Simulation summary

[r2SCAN+rVV10] Ca2La4As3N2 (I4/mmm): 400–700 nm absorption cross section per volume of a sphere in water in the small-particle limit = 6.5 μm²/μm³, 700–1350 nm absorption cross section per volume of a sphere in water in the small-particle limit = 1.6 μm²/μm³
[r2SCAN meta-GGA] C5Ca4Co2Cr (#12): mean net atomic charge of Ca from Bader analysis = 1.43 e, mean net atomic charge of Cr from Bader analysis = 0.55 e, mean net atomic charge of Co from Bader analysis = -0.39 e, mean net atomic charge of C from Bader analysis = -1.10 e
[r2SCAN meta-GGA] N7SrZr5 (#63): density of states at the Fermi energy = 0.13 per eV per atom
[r2SCAN+U] GaMoO6Zr (#102): modulus of the zirconium nuclear quadrupole coupling e²Qq/h = 37.2 MHz, highest Zr NQR frequency = 10.6 MHz, main component Vzz of the EFG tensor at Mo = 6.67 ×10²¹ V/m², (Vxx − Vyy)/Vzz at the Mo site = 0.81, modulus of the molybdenum nuclear quadrupole coupling e²Qq/h = 3.55 MHz, highest Mo NQR frequency = 0.968 MHz
[r2SCAN+rVV10] Se5SnSr4 (#79), Sn-119 Moessbauer spectrometry: δ(Sn) relative to CaSnO3 or SnO2 = 3.79 mm/s, Sn quadrupole splitting = 0.97 mm/s, main component Vzz of the EFG tensor at Sn = -11.7 ×10²¹ V/m², (Vxx − Vyy)/Vzz at the Sn site = 0.00
[r2SCAN+rVV10] C20H12N2O2 (#2): G = 6.6 GPa, Young's modulus of elasticity = 17.1 GPa, Poisson's coefficient ν = 0.31, crystal density = 1.57 g/cc, B = 12.8 GPa, universal elastic anisotropy index = 9.9
[r2SCAN meta-GGA] Ag4Te2S (C2/m): enthalpy of formation = -0.05 eV per atom
[r2SCAN meta-GGA] Zn2InGa (Cmcm) (remark: elastically unstable): crystal density = 7.08 g/cc
[r2SCAN meta-GGA] B2Co6Ge (#71): magnetization = 0.98 T, electron spin polarisation at εF = -41 %
[r2SCAN meta-GGA] FeMnTaTi (#216): bulk modulus K = 230 GPa
[r2SCAN+rVV10] Cs2RbAg3Bi2 (R-3m): effective hole mass parallel to the ab plane = 0.86 m0, effective mass of holes in the c direction = 0.94 m0
[r2SCAN meta-GGA] Au2Ba4Zn (#8): minimum gold–zinc bond distance d_min = 2.99 Å, minimum barium–gold bond distance d_min = 3.31 Å, minimum barium–zinc bond distance d_min = 3.31 Å, Au–Au nearest-neighbor distance = 3.33 Å
[r2SCAN+rVV10] C6H8FeN10O2S2 (C2/c): L* = 42, CIE a* = -1, b* coordinate in CIELAB colour space = -3, C* (CIELAB color) = 3
[r2SCAN+U+rVV10] BiFe2I8 (#8): main component Vzz of the EFG tensor at Bi = 4.20 ×10²¹ V/m², (Vxx − Vyy)/Vzz at the Bi site = 0.25, modulus of the bismuth nuclear quadrupole coupling e²Qq/h = 42.9 MHz, highest Bi NQR frequency = 7.11 MHz
[r2SCAN meta-GGA] RbPuRuO6 (Imma): enthalpy of formation = -1.95 eV per atom
[r2SCAN meta-GGA] V3W4Mo4 (C2/m): avg. Bader vol. (V) = 10.8 Å3, avg. Bader vol. (W) = 17.4 Å3, avg. Bader vol. (Mo) = 16.0 Å3
[r2SCAN meta-GGA] CoHf3Zr (#65): Drude plasma energy ħΩ_p = 3.34 eV, rms band velocity at the Fermi level = 2.91 ×10⁵ m/s, product of resistivity and mean free path = 13.8 ×10⁻¹⁶ Ω m², minimum plasma frequency = 2.22 eV, maximum plasma frequency = 4.54 eV, figure of merit ρλ along the optimal transport axis = 7.88 ×10⁻¹⁶ Ω m²
[r2SCAN+rVV10] C14H10Cu2N6O (Pc): effective hole mass parallel to b = 5.1 m0
[r2SCAN meta-GGA] BGe2Ni6 (#189): mean net atomic charge of Ni from Bader analysis = 0.01 e, mean net atomic charge of Ge from Bader analysis = 0.08 e, mean net atomic charge of B from Bader analysis = -0.24 e
[r2SCAN meta-GGA] cubic OSZr: K/G = 2.45, longitudinal sound velocity vL = 6.68 km/s, transverse wave speed cT = 3.44 km/s, mean sound velocity vm = 3.85 km/s, Debye temp. = 459 K, theoretical minimum κL = 1.2 W/m·K
[r2SCAN meta-GGA] La4Co2Cd3 (P2/m): resistivity–mean free path product along the worst axis = 40.5 ×10⁻¹⁶ Ω m²
[r2SCAN meta-GGA] RuCuAl2 (P4/mmm): avg. Bader vol. (Ru) = 23.4 Å3, avg. Bader vol. (Cu) = 16.6 Å3, avg. Bader vol. (Al) = 6.2 Å3
[r2SCAN meta-GGA] NSc2SnZr (#123): density of states at the Fermi energy = 0.83 per eV per atom
[HSE06 hybrid DFT] Li3MnPu2Se6 (#12): theoretical bandgap = 0.00 eV